Simulation summary

Task: estimate the r2SCAN meta-GGA result for SrLaZn2Ga2 (P-3m1, #164).
Answer: density 5.701 g/cm³, mean distance to the nearest neighbour 2.860 Å, lattice constant a 4.564 Å, lattice constant c 8.021 Å and mean distance from the La site to its 12 nearest neighbours 3.177 Å

Q: What does PBEsol+DMFT give for TiTaNb2Ge2 (P4mm, #99)?
A: The largest lasting moment of a d shell in the paramagnet is 0.132 μB, the largest instantaneous moment of a d shell is 1.707 μB and the mass enhancement of the quasiparticles is 1.105.

Task: estimate the r2SCAN+D3(BJ) result for Nb4S3Se5 (P3m1, #156) (under uniaxial strain of +2.4% in the [1-100] direction, other dimensions fixed).
Answer: theoretical band gap 0.00 eV

Task: estimate the r2SCAN meta-GGA result for CaPbCl4 (P4/mmm, #123).
Answer: volume 26.9 Å³/atom

Q: What does DFT-LDA give for Rb3YI6 (R-3, #148)?
A: The formation energy is -1.93 eV/atom.

Task: estimate the r2SCAN+D3(BJ)-ATM result for LaPtSbO6 (P312, #149) (-0.8% isotropic strain within the (0001) plane).
Answer: mean electronic relative permittivity 4.496, long-wavelength refractive index (mean over directions) 2.120 and birefringence (extraordinary less ordinary index) -0.192

Q: What does r2SCAN meta-GGA give for Cs2Ac2SeS3 (Pm, #6) (+0.8% [100] uniaxial strain)?
A: The lattice constant a is 7.884 Å, the lattice constant b is 4.506 Å, the lattice constant c is 8.587 Å, the density is 5.112 g/cm³, the mean distance to the nearest neighbour is 3.180 Å and the shortest distance from Ac to its first shell of neighbours is 3.015 Å.

Task: estimate the HSE06 hybrid DFT result for SrY2F8 (C2/m, #12).
Answer: theoretical band gap 9.41 eV

Q: What does r2SCAN meta-GGA give for Na2YScSe3S (Pm, #6)?
A: The formation energy is -1.96 eV/atom.

Task: estimate the HSE06 hybrid DFT result for BaRh6Si4 (P-6m2, #187).
Answer: formation energy -0.99 eV/atom

Q: What does r2SCAN+D3(BJ) give for Ge3Ga3Sb3Se2S (P31m, #157)?
A: The hole mass (harmonic mean over directions) is 0.297 m_e, the highest zone-centre vibration of the computed cell is 299.7 cm⁻¹ and the energy of mixing from GeGaSbSe and GeGaSbS in the P3m1 structure is -1.522 meV/atom.

Q: What does DSH give for CuCdAlS3 (Cm, #8) (under biaxial strain of +2% in the (001) plane, other dimensions fixed)?
A: The theoretical smallest direct gap is 2.560 eV.